We ran r²SCAN+rVV10//rev-vdW-DF2 on Si2H6 on N(CH3)2/Mo(321) at a precoverage of 3.6 N(CH3)2/nm² (1.11 nm² of surface per periodic cell) (remark: the same calculation in rev-vdW-DF2 missed its lab check on clean surfaces; an adsorbed state may be short-lived; only a state on top of the layer, and a chemisorbed one may have been missed; it may split as it lands) and found that its adsorption energy ΔE_ads (exothermic negative) is -0.31 eV.
When O2 adsorbed on Ru(10-15) precovered with 1.8 acac per nm² (1.69 nm² cell, acac: acetylacetonate) is calculated with optB88-vdW//rev-vdW-DF2 (remark: the same calculation in rev-vdW-DF2 missed its lab check on clean surfaces; an adsorbed state may be short-lived; only a state on top of the layer, and a chemisorbed one may have been missed; it may split as it lands), the adsorption energy ΔE_ads (exothermic negative) is -0.18 eV.
We ran RPBE//rev-vdW-DF2 on SiH2I2 adsorbed on Ni-terminated δ-Ni2Si(100) (axes b < a < c) precovered with 5.7 I per nm² (1.05 nm² cell) (remark: the same calculation in rev-vdW-DF2 missed its lab check on clean surfaces; an adsorbed state may be short-lived) and found that its adsorption energy ΔE_ads (exothermic negative) is 0.86 eV.
We ran ωB97M-V//r²SCAN+rVV10 on CF2 on P-dimer-terminated InP(100)-(2×2) with an H coverage of one per dimer (adsorbed without dissociation, 0.72/nm²) (remark: not checked against measurements; at best metastable, as a reacted form is lower in r2SCAN+rVV10; a bond of the surface opens) and found that its adsorbate binding energy Eb (more negative = stronger binding) is -1.36 eV.
When O3 on H-terminated Ge(110), all top-layer Ge dangling bonds capped by H (adsorbed without dissociation, 0.74/nm²) is calculated with RPBE-D3//r²SCAN+rVV10 (remark: not checked against measurements; the gap nearly closes, so it's sensitive to the cell and method; at best metastable, as a reacted form is lower in r2SCAN+rVV10), the adsorbate binding energy Eb (more negative = stronger binding) is -0.37 eV.
We ran r²SCAN+rVV10//rev-vdW-DF2 on AlCl3 adsorbed on Al/Ni-terminated NiAl(110) precovered with 3.7 (Cp) per nm² (1.64 nm² cell) (remark: the same calculation in rev-vdW-DF2 missed its lab check on clean surfaces; an adsorbed state may be short-lived) and found that its adsorption energy ΔE_ads (exothermic negative) is -1.29 eV.
When Rh(acac)(CO)2 adsorbed on Rh(211) precovered with 4.5 Si per nm² (1.78 nm² cell, acac: acetylacetonate) is calculated with r²SCAN+rVV10//rev-vdW-DF2 (remark: the same calculation in rev-vdW-DF2 missed its lab check on clean surfaces; the slab's lower magnetic state isn't used), the adsorption energy ΔE_ads (exothermic negative) is -4.33 eV.
When Pt(CH2CHCH2)2 adsorbate on the Si-terminated (011) surface of PtSi (axis setting b < a < c) precovered with 17.7 Pt atoms per nm² (1.58 nm² of surface per periodic cell) is calculated with RPBE//rev-vdW-DF2 (remark: the same calculation in rev-vdW-DF2 missed its lab check on clean surfaces; the surface itself rearranges), the adsorption energy ΔE_ads (exothermic negative) is -1.51 eV.
We ran optB88-vdW//rev-vdW-DF2 on TaF5 adsorbed on Si-terminated TaSi2(10-12) precovered with 6.5 I per nm² (1.53 nm² cell) (remark: the same calculation in rev-vdW-DF2 missed its lab check on clean surfaces; the surface itself rearranges; an adsorbed state may be short-lived; the search may have missed a lower arrangement of the layer) and found that its adsorption energy ΔE_ads (exothermic negative) is -0.60 eV.
We ran optB88-vdW//rev-vdW-DF2 on SiCl2 adsorbed on Ru/Si-terminated CsCl-type RuSi(110) precovered with 14.4 Si per nm² (0.97 nm² cell) (remark: the same calculation in rev-vdW-DF2 missed its lab check on clean surfaces; the surface itself rearranges) and found that its adsorption energy ΔE_ads (exothermic negative) is -1.88 eV and its adsorption energy difference from the bare surface (positive if weaker) is 0.60 eV.
When adsorbed RuCl2(CO)3 on Al/Ru-terminated RuAl(110) is calculated with optB88-vdW//rev-vdW-DF2 (remark: the same calculation in rev-vdW-DF2 missed its lab check), the adsorption energy ΔE_ads (exothermic negative) is -4.66 eV and the ΔEf (vs. Ru(s), CH4(g), H2O(g), HCl(g), H2(g)) is 0.95 eV.
When SiH3(NiPr2) adsorbed on the clean GaAs(110) surface (adsorbed without dissociation, 0.74/nm²) is calculated with r²SCAN+rVV10 (remark: this method missed its lab check), the adsorbate binding energy Eb (more negative = stronger binding) is -0.83 eV.
When Cl-precovered (10.3 atoms/nm²), Si-terminated C54-TiSi2(111) with adsorbed SiHCl3 (1.36 nm² of surface per periodic cell) is calculated with r²SCAN+rVV10//rev-vdW-DF2 (remark: the same calculation in rev-vdW-DF2 missed its lab check on clean surfaces; the surface itself rearranges; the layer rearranges into a lower form than its reference; the layer has a lower arrangement that the search missed; may include a further rebuilding of the surface), the adsorption energy ΔE_ads (exothermic negative) is -0.41 eV.
We ran r²SCAN+rVV10 on CCTBA on a clean Ti(0001) surface (adsorbed without dissociation, 0.84/nm²) (remark: this method missed its lab check; partly dissociated, with a bond stretched by over 18%; may include a change of the slab's magnetic state; the slab's magnetism is unchecked; the slab's magnetism is probably much exaggerated; at best metastable, as a reacted form is lower in r2SCAN+rVV10) and found that its adsorbate binding energy Eb (more negative = stronger binding) is -13.83 eV.
When aniline adsorbed on AlN(0001), with OH on three in four of the top Al atoms and H2O on the rest (coverage 1.00 per nm², intact) is calculated with RPBE-D3//r²SCAN+rVV10 (remark: not checked against measurements; the slab has an unscreened polarization field; the surface is metastable, as it has a lower form), the adsorbate binding energy Eb (more negative = stronger binding) is -0.62 eV.
When Al(CH3)2Cl adsorbed on the CH3-precovered (8.6 nm⁻²), Al/Sc-terminated Al3Sc(111) surface (1.16 nm² of surface per periodic cell) is calculated with optB88-vdW//rev-vdW-DF2 (remark: the same calculation in rev-vdW-DF2 missed its lab check on clean surfaces), the adsorption energy ΔE_ads (exothermic negative) is -0.81 eV.